Q: What does DFT-r2SCAN give for a Σ = 13, (510)[001] symmetrical tilt boundary in f.c.c. Ag (remark: this method missed its lab check)?
A: The grain boundary energy is 0.545 J/m² and the excess volume per area is 0.30 Å.